wurtzite MgSe (P63mc), Na substituting for Mg, 1 in 18; HSE06; substitution energy: 2.7 eV
CsRbOsO4 (I-4, No. 82), substitutional Ba on the Rb site, substitution level 1/4; HSE06 (remark: doubtful: it includes the strain energy of another functional's geometry); substitution energy: -1.5 eV
Ru2SnPb3 (Fmm2); SevenNet-l3i5 (machine-learned potential); average volume per atom: 22 Å3/atom
PdTe2 (Pnma, No. 62), substitutional Se on the Te site (site 2 of 2), substitution level 1/16; HSE06 (remark: doubtful: it includes the strain energy of another functional's geometry); substitution energy: 0.3 eV
LiN3 (C2/m), Mg substituting for Li, 1 in 12; r2SCAN; largest on-site spin moment: 0.042 Bohr magnetons
ZrP2O7 (Pnnm, No. 58); SevenNet-0 (machine-learned potential); formation energy from the elements: -2.7 eV atom⁻¹
Mg2Ir3Sb, thin film exposing the (10-10) face, ca. 8 Å thick, in the ordered crystal's own setting, outermost Mg sites occupied by In; r2SCAN; density of states within about 0.2 eV of the Fermi energy: 0.344 states/eV per atom
Ti2PtPdGa2 (P-6m2, No. 187), substitutional Ge on the Ga site (next to 3 Pd, 2 Pt and 6 Ti), substitution level 1/12; PBEsol; substitution energy: 0.1 eV